{"compound": "rhombohedral Na2CuRhCl6", "space_group": "R3, no. 146", "method": "r2SCAN", "computed lowest direct bandgap [eV]": 1.445}
{"compound": "Mg3Zn2Te5", "space_group": "I-4m2", "system": "+1.5% uniaxial strain along [001]", "method": "PBEsol", "computed lowest direct bandgap [eV]": 1.632}